Within PET-OMat-S+D3(BJ) (machine-learned potential), orthorhombic Au₄InGaAl₂S₈ [Amm2, orthorhombic] is found to have a cell volume per atom of 21.3 Å^3/atom.